Experimentally, HKO (P21/m) has a cohesive energy of 980.82 kJ/mol (enthalpy of atomisation at 298.15 K). Experimentally, HKO (α, P21/m) has a density of 2.12 g/cm³ (298 K). r2SCAN+rVV10 predicts that orthorhombic HKO (Cmc2₁) has a calculated density of 2.35 g/cc, an E_hull (compound itself excluded from the hull) of -185 meV/atom and an E_coh of 3.52 eV per atom.
r²SCAN predicts that rhombohedral Al₂MgN₄Zr (R-3m) has a calculated density of 4.18 g/cc, an E_hull (compound itself excluded from the hull) of 185 meV/atom and an E_coh of 5.65 eV per atom.
r²SCAN predicts that K2Fe2O3Se (C2) has a calculated density of 3.37 g/cc and an E_coh of 4.32 eV per atom.
r²SCAN gives orthorhombic H₇IrK₂ (Imm2) a calculated density of 3.18 g/cc and an E_coh of 2.92 eV per atom.
r²SCAN predicts that trigonal F₆LiNaSi (P321) has a calculated density of 2.87 g/cc, an E_hull (compound itself excluded from the hull) of 1 meV/atom and an E_coh of 4.76 eV per atom.
PBE predicts that tetragonal BeCrO₄ (I-4) (no spin) has a calculated density of 2.05 g/cc and an E_coh of 5.45 eV per atom.
BEEF-vdW gives CaReO3 (R-3c) a calculated density of 7.49 g/cc.
r²SCAN predicts that monoclinic C₂K₂O₅ (C2) has a calculated density of 2.35 g/cc, an E_hull (compound itself excluded from the hull) of 11 meV/atom and an E_coh of 5.20 eV per atom.
r²SCAN predicts that KAu2Al2 (I4/mmm) (no spin) has a calculated density of 7.35 g/cc, an E_coh of 3.33 eV per atom and a total DOS at the Fermi energy of 0.45 per eV per atom.
r2SCAN+rVV10 predicts that NaCaBi (F-43m) has a calculated density of 4.37 g/cc, an E_hull (compound itself excluded from the hull) of 27 meV/atom and an E_coh of 2.78 eV per atom.
PBE predicts that tetragonal LiMnTe₂ (I-42d) has a calculated density of 4.33 g/cc, an E_hull (compound itself excluded from the hull) of 148 meV/atom, an E_coh of 2.94 eV per atom and a total DOS at the Fermi energy of 0.41 per eV per atom.
r²SCAN predicts that rhombohedral AsF₆Li (R-3m) has a calculated density of 2.77 g/cc, an E_hull (compound itself excluded from the hull) of 108 meV/atom and an E_coh of 3.70 eV per atom.
r²SCAN gives tetragonal Fe₂O₉Sr₅ (I4/mmm) a calculated density of 5.29 g/cc, an E_hull (compound itself excluded from the hull) of 28 meV/atom, an E_coh of 5.30 eV per atom and a total DOS at the Fermi energy of 0.07 per eV per atom.
PBE gives orthorhombic AlLi₂Y (Cmcm) a calculated density of 2.62 g/cc, an E_hull (compound itself excluded from the hull) of 92 meV/atom, an E_coh of 2.84 eV per atom and a total DOS at the Fermi energy of 0.71 per eV per atom.
r²SCAN gives orthorhombic BaCe₂N₅V (Immm) a calculated density of 6.92 g/cc, an E_hull (compound itself excluded from the hull) of 92 meV/atom and an E_coh of 5.64 eV per atom.
r2SCAN+rVV10 gives Na4CrO2F3 (C2/m) a calculated density of 3.50 g/cc and an E_coh of 4.32 eV per atom.
r2SCAN+rVV10 predicts that monoclinic CuIrS₄ (P2₁/c) has a calculated density of 6.83 g/cc, an E_coh of 4.37 eV per atom and a total DOS at the Fermi energy of 0.18 per eV per atom.
r2SCAN+U predicts that triclinic Mn₂Mo₂O₁₁Sr₄ (P1) has a calculated density of 5.24 g/cc and an E_hull (compound itself excluded from the hull) of 87 meV/atom.
r2SCAN+rVV10 gives monoclinic BaGe₂Ra₃ (P2₁/m) a calculated density of 6.48 g/cc, an E_hull (compound itself excluded from the hull) of 10 meV/atom and an E_coh of 3.09 eV per atom.
In the lab, Cr3S4 (C2/m) shows a density of 4.158 g/cm³ (x-ray). PBE predicts that brezinaite (Cr3S4) (C2/m) has a calculated density of 4.22 g/cc, an E_hull (compound itself excluded from the hull) of -11 meV/atom, an E_coh of 4.22 eV per atom and a total DOS at the Fermi energy of 0.24 per eV per atom.
r²SCAN predicts that tetragonal As₂EuNi₂ (I4/mmm) has a calculated density of 8.26 g/cc, an E_hull (compound itself excluded from the hull) of -22 meV/atom, an E_coh of 4.24 eV per atom and a total DOS at the Fermi energy of 0.58 per eV per atom.
PBE predicts that cubic Ba₃CdTe₄ (I-43m) has a calculated density of 5.81 g/cc, an E_hull (compound itself excluded from the hull) of 96 meV/atom and an E_coh of 3.39 eV per atom.
r²SCAN gives cubic H₄MnNi₃ (Pm-3m) a calculated density of 7.31 g/cc, an E_coh of 3.36 eV per atom and a total DOS at the Fermi energy of 0.337 per eV per atom.
r²SCAN gives HfMoO4(TeO3) (Cm) (no spin) a calculated density of 4.67 g/cc and an E_coh of 5.70 eV per atom.
r2SCAN+U predicts that monoclinic CrO₄Sb (P2₁/c) has a calculated density of 6.06 g/cc and an E_hull (compound itself excluded from the hull) of -115 meV/atom.
r2SCAN+U+rVV10 gives monoclinic H₃MnO₃ (Cc) a calculated density of 3.40 g/cc and an E_hull (compound itself excluded from the hull) of 22 meV/atom.
r2SCAN+rVV10 predicts that tetragonal Cd₃Cu₂Se₄ (P-42m) has a calculated density of 5.50 g/cc and an E_coh of 2.99 eV per atom.
r²SCAN gives cubic Ag₂MgSn (Fm-3m) a calculated density of 7.65 g/cc, an E_hull (compound itself excluded from the hull) of 90 meV/atom, an E_coh of 2.71 eV per atom and a total DOS at the Fermi energy of 0.31 per eV per atom.
r²SCAN gives ScPt2Sn2 (P21/m) a calculated density of 10.82 g/cc, an E_coh of 5.23 eV per atom and a total DOS at the Fermi energy of 0.366 per eV per atom.
r²SCAN gives La8Ni4Al4I3 (P-6m2) a calculated density of 5.23 g/cc, an E_hull (compound itself excluded from the hull) of 49 meV/atom, an E_coh of 4.30 eV per atom and a total DOS at the Fermi energy of 0.61 per eV per atom.
r²SCAN gives Co7Pt (P4/mmm) a calculated density of 10.95 g/cc, an E_hull (compound itself excluded from the hull) of 32 meV/atom, an E_coh of 4.88 eV per atom and a total DOS at the Fermi energy of 0.63 per eV per atom.
PBE gives K2ZrP2 (Ibam) a calculated density of 2.36 g/cc, an E_hull (compound itself excluded from the hull) of 44 meV/atom and an E_coh of 3.70 eV per atom.